First-principles data

Compound; System; Functional; Remark; (0/-1) charge transition level above the Si VBM [eV]
an O dangling bond (backed by one Si) near the interface of SiO2 on Si(001) (model 4); 7.4 Å into the amorphous SiO2 from interface 1; HSE06 hybrid DFT; "one site in one model; this method missed its lab check"; 0.01